DFT results

Formula; Symmetry; Theory; E_f [eV per atom]
monoclinic WTaN2; Pc; RPA@r²SCAN; -0.7